Q: What does DFT-r2SCAN give for orthorhombic Pr₄C₂Cl₅ [Immm]?
A: The first-neighbor distance r(C–C) is 1.41 Å, the closest Pr–C contact distance is 2.29 Å and the closest Pr–Cl contact distance is 2.91 Å.

Q: What does r2SCAN+rVV10 give for monoclinic niobium oxydiiodide [C2]?
A: The closest Nb–O contact distance is 1.83 Å and the closest Nb–I contact distance is 2.77 Å.

Task: estimate the DFT-r2SCAN result for orthorhombic strontium zinc tin oxide Sr₂ZnSnO₅ [Cmc2₁].
Answer: closest Zn–O contact distance 1.88 Å, closest Sn–O contact distance 2.03 Å and closest Sr–O contact distance 2.46 Å

Q: What does r2SCAN+U give for monoclinic calcium titanium tantalum oxide Ca₂TiTaO₆ [P2₁/m]?
A: The closest Ta–O contact distance is 1.97 Å, the closest Ti–O contact distance is 1.99 Å and the closest Ca–O contact distance is 2.34 Å.

Task: estimate the r2SCAN+U result for Sr6Ni5O15 [R32].
Answer: closest Ni–O contact distance 1.82 Å and closest Sr–O contact distance 2.43 Å

Q: What does r2SCAN+U give for monoclinic potassium trifluorochromate(II) [C2/m]?
A: The closest Cr–F contact distance is 1.97 Å and the closest K–F contact distance is 2.75 Å.

Q: What does r2SCAN+U give for Ca2MnHfO6 [P21/c]?
A: The closest Mn–O contact distance is 1.91 Å, the closest Hf–O contact distance is 2.06 Å and the closest Ca–O contact distance is 2.35 Å.

Q: What does DFT-r2SCAN give for Sr3NbO6 [P21/c]?
A: The closest Nb–O contact distance is 1.98 Å and the closest Sr–O contact distance is 2.43 Å.

Task: estimate the r2SCAN+rVV10 result for rhombohedral bismuth trisulfide [R-3m].
Answer: closest Bi–S contact distance 2.73 Å

Task: estimate the DFT-r2SCAN result for tetragonal barium samarium palladium oxide BaSm₂PdO₅ [P4/mbm].
Answer: closest Pd–O contact distance 2.00 Å, closest Sm–O contact distance 2.28 Å and closest Ba–O contact distance 2.95 Å

Q: What does DFT-r2SCAN give for double perovskite Ba₂MnReO₆?
A: The closest Re–O contact distance is 1.92 Å, the closest Mn–O contact distance is 2.16 Å and the closest Ba–O contact distance is 2.89 Å.

Task: estimate the r2SCAN+U result for orthorhombic barium yttrium cobalt oxide BaY₂CoO₅ [Pnma].
Answer: closest Co–O contact distance 2.00 Å, closest Y–O contact distance 2.30 Å and closest Ba–O contact distance 2.70 Å

Q: What does r2SCAN+U give for Ba7Ca2Mn5O20 [R-3m]?
A: The closest Mn–O contact distance is 1.66 Å, the closest Ca–O contact distance is 2.17 Å and the closest Ba–O contact distance is 2.68 Å.

Q: What does r2SCAN+rVV10 give for hexagonal lanthanum tribromide [P6₃/m]?
A: The closest La–Br contact distance is 3.10 Å.

Q: What does DFT-r2SCAN give for tetragonal Cs₂Th(AsO₄)₂ [I4₁/amd]?
A: The closest As–O contact distance is 1.69 Å, the closest Th–O contact distance is 2.36 Å and the closest Cs–O contact distance is 3.01 Å.

Task: estimate the r2SCAN+rVV10 result for rhombohedral potassium platinum selenide KPt₂Se₃ [R-3m].
Answer: closest Pt–Se contact distance 2.45 Å and closest K–Pt contact distance 3.30 Å

Task: estimate the r2SCAN+rVV10 result for rhombohedral zinc indium sulfide Zn₂In₂S₅ [R3m].
Answer: closest Zn–S contact distance 2.23 Å and closest In–S contact distance 2.45 Å

Q: What does r2SCAN+U give for O3-NaCoO2 [R-3m]?
A: The closest Co–O contact distance is 1.94 Å and the closest Na–O contact distance is 2.31 Å.

Q: What does r2SCAN+U give for monoclinic NiFe₂(PO₄)₂ [P2₁/c]?
A: The closest P–O contact distance is 1.53 Å, the closest Fe–O contact distance is 2.05 Å and the closest Ni–O contact distance is 2.08 Å.

Task: estimate the DFT-r2SCAN result for tetragonal strontium manganese germanide SrMn₂Ge₂ [I4/mmm].
Answer: closest Mn–Ge contact distance 2.57 Å and closest Sr–Ge contact distance 3.33 Å

Task: estimate the DFT-r2SCAN result for Chevrel-phase Mo₃S₄.
Answer: closest Mo–S contact distance 2.42 Å

Q: What does DFT-r2SCAN give for tetragonal lithium gold oxide Li₃AuO₃ [P4₂/mnm]?
A: The closest Li–O contact distance is 1.91 Å and the closest Au–O contact distance is 1.99 Å.

Task: estimate the DFT-r2SCAN result for tetragonal titanium tin oxide TiSnO₄ [I4₁md].
Answer: closest Ti–O contact distance 1.95 Å and closest Sn–O contact distance 2.03 Å

Q: What does DFT-r2SCAN give for Ag3AsO4 [C2/c]?
A: The closest As–O contact distance is 1.70 Å and the closest Ag–O contact distance is 2.19 Å.